Within DFT (PBEsol), tin incorporated on the gallium sublattice (SnGa) (next to 6 Mg and 3 Sc) in MgScGa (P31m) (1 in 9) is found to have a substitution energy of 0.3 eV.

Within DFT (PBEsol), mercury incorporated on the indium sublattice (HgIn) (site 7 of 8) in ordered InP0.5As0.375Sb0.125 (Cm) (1 in 16) is found to have a substitution energy of 0.8 eV.